formula, space group, case, theory, remark, result
orthorhombic TaPt2, "Cmcm, No. 63", "r2SCAN structure, axes c < b < a", LAK, -, ρ₀λ product along a (constant mean free path approximation) 19.9 ×10⁻¹⁶ Ω m²; ρλ along the b axis at constant λ 16.0 ×10⁻¹⁶ Ω m²; c-axis ρ₀λ figure of merit in the constant-mean-free-path approximation 13.6 ×10⁻¹⁶ Ω m²; ρ0λ from the directionally averaged conductivity in the constant-mean-free-path approximation 16.1 ×10⁻¹⁶ Ω m²
LiIrGa2, Fm-3m, r2SCAN structure, r2SCAN + SOC, -, "resistivity–mean free path product, constant-λ approximation 8.67 ×10⁻¹⁶ Ω m²"
Mg4Rh7As6, Im-3m, r2SCAN structure, r2SCAN + SOC, -, "resistivity–mean free path product, constant-λ approximation 29.2 ×10⁻¹⁶ Ω m²"
Ni3AuSi6, R-3m, r2SCAN structure, r2SCAN + SOC, -, ρ₀λ product along a (constant mean free path approximation) 13.2 ×10⁻¹⁶ Ω m²; c-axis ρ₀λ figure of merit in the constant-mean-free-path approximation 64.9 ×10⁻¹⁶ Ω m²; ρ0λ from the directionally averaged conductivity in the constant-mean-free-path approximation 18.0 ×10⁻¹⁶ Ω m²
orthorhombic YGe3, "Cmcm, No. 63", "r2SCAN structure, axes c < a < b", HSE, -, ρ₀λ product along a (constant mean free path approximation) 12.8 ×10⁻¹⁶ Ω m²; ρλ along the b axis at constant λ 41.4 ×10⁻¹⁶ Ω m²; c-axis ρ₀λ figure of merit in the constant-mean-free-path approximation 12.2 ×10⁻¹⁶ Ω m²; ρ0λ from the directionally averaged conductivity in the constant-mean-free-path approximation 16.3 ×10⁻¹⁶ Ω m²
monoclinic iridium ditelluride, "C2, No. 5", "r2SCAN structure, axes b < a < c", r²SCAN, "without dispersion, so weakly bound layers or chains may lie too far apart", ρ0λ from the directionally averaged conductivity in the constant-mean-free-path approximation 35.7 ×10⁻¹⁶ Ω m²
tetragonal yttrium dicarbide, -, -, r2SCAN + SOC, not checked against measurements, "ρ₀λ product along a (constant mean free path approximation) 12.6 ×10⁻¹⁶ Ω m²; c-axis ρ₀λ figure of merit in the constant-mean-free-path approximation 8.18 ×10⁻¹⁶ Ω m²; directionally averaged resistivity–mean free path product, constant-λ approximation 10.7 ×10⁻¹⁶ Ω m²"
Li2CdPb, F-43m, r2SCAN structure, r2SCAN + SOC, the lattice has imaginary phonons at 295 K in one or more functionals, "resistivity–mean free path product, constant-λ approximation 62.2 ×10⁻¹⁶ Ω m²"
trigonal La2PI2, "P-3m1, No. 164", r2SCAN structure, HSE, "without dispersion, so weakly bound layers or chains may lie too far apart", ρ₀λ product along a (constant mean free path approximation) 25.5 ×10⁻¹⁶ Ω m²; c-axis ρ₀λ figure of merit in the constant-mean-free-path approximation 2230 ×10⁻¹⁶ Ω m²; ρ0λ from the directionally averaged conductivity in the constant-mean-free-path approximation 38.0 ×10⁻¹⁶ Ω m²
rhombohedral BaPb3, "R-3m, No. 166", r2SCAN structure, r²SCAN, -, ρ₀λ product along a (constant mean free path approximation) 34.1 ×10⁻¹⁶ Ω m²; c-axis ρ₀λ figure of merit in the constant-mean-free-path approximation 12.4 ×10⁻¹⁶ Ω m²; ρ0λ from the directionally averaged conductivity in the constant-mean-free-path approximation 21.6 ×10⁻¹⁶ Ω m²
orthorhombic LuRuB4, "Pbam, No. 55", "r2SCAN structure, axes c < a < b", r2SCAN + SOC, -, ρ₀λ product along a (constant mean free path approximation) 26.8 ×10⁻¹⁶ Ω m²; ρλ along the b axis at constant λ 30.0 ×10⁻¹⁶ Ω m²; c-axis ρ₀λ figure of merit in the constant-mean-free-path approximation 34.0 ×10⁻¹⁶ Ω m²; ρ0λ from the directionally averaged conductivity in the constant-mean-free-path approximation 30.0 ×10⁻¹⁶ Ω m²
hexagonal LiLuSn, "P63mc, No. 186", r2SCAN structure, r²SCAN, -, ρ₀λ product along a (constant mean free path approximation) 49.9 ×10⁻¹⁶ Ω m²; c-axis ρ₀λ figure of merit in the constant-mean-free-path approximation 59.8 ×10⁻¹⁶ Ω m²; ρ0λ from the directionally averaged conductivity in the constant-mean-free-path approximation 52.8 ×10⁻¹⁶ Ω m²